First-principles data

* α-cristobalite SiO₂(101) with 4.9 Q³ silanols/nm², C atom (in C8H22HfN3; bonded to 3 H and C; one of 4 alike) of the adsorbed product of the step O-Hf(NEt2)3* + NH3 → O-Hf(NH2)(NEt2)2* + HNEt2 (earlier: Hf(NEt2)4 binds at O-H and loses NEt2 as HNEt2), coverage 0.61 per nm²: PBEsol ΔSCF on r2SCAN+rVV10 geometries (remark: not checked against measurements; the product may have lower forms) core-level C 1s binding-energy shift (relative to C bonded to 3 H and C in gaseous Hf(NEt2)4) -0.06 eV
* bare Mo(110) surface, O atom (bonded to 3 Mo of the surface) of reacted MeSO3H (split into CH3OS (on Mo), O (on Mo) and OH (on Mo)), coverage 0.89 per nm²: r2SCAN+rVV10 (remark: other products may be lower) minimum O–Mo bond distance to the substrate 2.00 Å, d_max(O–Mo_surf) 2.13 Å, height relative to the topmost heavy atom of the surface before adsorption 1.2 Å
* scission of the Si-N bond of SiF₃-NHSiH₃ (a Si3N4 model cluster) by NH₂O⁻ in aqueous solution, 3 further explicit waters, etchant at 1 mol/L, associative path: DLPNO-CCSD(T)/CBS//B3LYP-D4 plus ωB97M-V/SMD solvation (remark: this method missed its lab check; ωB97M-V's Si-N barriers are far below those from measured etch rates) ΔG‡ at 25 °C (maximum rise in G from the reactants or any prior minimum) 44.3 kJ/mol, decadic logarithm of the Eyring–Polanyi rate per bond in s⁻¹ at 25 °C with etchant at 1 mol dm⁻³ 5.0
* the gas-phase dissociation GeCl3(acac)⁺ (rearranged) → GeCl2(acac)⁺ + Cl, acac: acetylacetonato: ωB97M-V//ωB97X-D3(BJ) (remark: not checked against measurements) energy change on dissociation at 0 K 0.46 eV
* Al(C₂H₅)₃* fragmentation step giving Al(C₂H₅)₂* + C₂H₅* on an IrAl(110) slab with an Al/Ir mixed termination: rev-vdW-DF2 (remark: this method puts whole depositions too far uphill; a bond is so stretched that an adsorbate may be little more than its pieces) reaction energy at infinite separation of the adsorbed species -0.47 eV
* antipolar Pbca phase of Hf₀.₅Zr₀.₅O₂ with Ni substituted on 9.38% of the cation sites and 4.69% of the O sites vacant for charge compensation, stress-free, one quasi-random Zr15Hf14Ni3O61 cell: LDA (remark: not checked against measurements; an electronic state is unsure) energy referenced to the polar Pca21 structure -45.9 meV per formula unit
* O vacancy in the interfacial region of orthorhombic Hf₀.₅Zr₀.₅O₂(100) on amorphous SiO₂, 4.5 Å into the orthorhombic Hf0.5Zr0.5O2 from interface 1, at a site bonded to 2 Hf + 1 Zr: HISS (remark: one site in one model; the same calculation in HSE06 missed its lab check) disproportionation energy U_eff for 2 D^q → D^(q+1) + D^(q−1), q = +1 0.20 eV
* fluorinated MgO(111) with 13.1 bridging F atoms per nm², in which 4.4 O atoms per nm² are then each replaced by 2 F, reaction O(surface) + 2 HF(g) → 2 F(surface) + H2O(g), 0.92 nm² cell: r2SCAN+rVV10 (remark: not checked against measurements; a rebuilt layer, which a real surface needn't reach) cumulative average reaction energy up to this coverage, starting from zero -1.58 eV, mean energy of reaction for raising the coverage from 3.3 per nm² to this value -2.13 eV